First-principles data

compound	symmetry	method	remark	energy of mixing ΔE_mix (reference states: PtSe2 and PtTe2, both in space group P-3m1) [meV per atom]
PtTeSe	P3m1	SevenNet-l3i5 (machine-learned potential)	doubtful: it includes the strain energy of another functional's geometry	18.49